Calculated properties

GLLB-SC run on 1T-HfS2 (P-3m1) finished: me* = 0.63 m_e
PBE run on ZnCdMgTe₃ (P6₃mc) finished: me* = 0.10 m_e
PW91 run on SrBaO₂ (P4/mmm) finished: me* = 0.52 m_e
PBEsol run on In3GaP4 (P-43m) finished: me* = 0.06 m_e
r2SCAN+rVV10 run on SnGeSeTe (R3m) finished: me* = 0.26 m_e
SCAN run on Al₂GaInO₆ (Cm) finished: me* = 0.30 m_e
PBE+D3(BJ) run on Ag3In2BiO6 (C2/m) finished: me* = 0.95 m_e
PBE run on AgCu₃Cl₄ (P4̄3m) finished: me* = 0.21 m_e
LDA (VWN) run on PtS₂ (P3̄m1), 2D slab, 1L finished: me* = 0.37 m_e
PBEsol run on Be2LaYO5 (Cc) (remark: doubtful) finished: me* = 2.03 m_e
LDA run on molybdomenite (PbSeO₃), 2D slab, 3 layers thick finished: me* = 0.49 m_e
revPBE run on Li₂GeWO₆ (R3̄) finished: me* = 0.83 m_e
BLYP run on MoSSe (C2/m), sheet, 2 layers (remark: doubtful) finished: me* = 0.79 m_e
PBEsol run on B8AsP3Sb4 (I-4m2) finished: me* = 0.31 m_e
PBE run on MgPb2Br6 (P-31m) finished: me* = 0.36 m_e
LDA run on 3R-WS₂ finished: me* = 0.49 m_e
rVV10 run on Zr₂Hf₃S₉Se (Cm) (remark: doubtful) finished: me* = 0.68 m_e
PBEsol run on ZnMg₂CdTe₄ (Pm) finished: me* = 0.13 m_e
PBEsol run on NaLiTa2O6 (R3) (remark: doubtful) finished: me* = 0.84 m_e
r²SCAN run on CdZn₄MgO₆ (P3m1) finished: me* = 0.21 m_e
r2SCAN+rVV10 run on skippenite (Bi₂Se₂Te), 2D slab, 3 layers thick finished: me* = 0.11 m_e
PBEsol run on K₂H₄O₂BrCl₅ (P1) (remark: doubtful) finished: me* = 2.59 m_e
LDA run on GaBAl4N6 (Cm) finished: me* = 0.33 m_e
PBEsol run on GaInSe₂, 2D slab finished: me* = 0.17 m_e